According to PET-OMat-S (machine-learned potential), Nb4W2Ta3Mo [Amm2] has a vt (polycrystal) of 1.882 km/s and a Debye temperature from elastic constants of 244.0 K. At the MACE-MPA-0 (machine-learned potential) level, rhombohedral NaLiTa2O6 [R3, #146] shows a vt (polycrystal) of 2.372 km/s and a Debye temperature from elastic constants of 338.9 K. At the GGA-PBEsol level, orthorhombic Ta2CSe [Imm2, #44] shows a vt (polycrystal) of 3.358 km/s and a Debye temperature from elastic constants of 457.7 K. According to GGA-PBE, Hg2Zn2Se2TeS [R3m] (remark: doubtful: the k-mesh, or the interpolation on it, may be too coarse) has a vt (polycrystal) of 1.492 km/s and a Debye temperature from elastic constants of 165.3 K.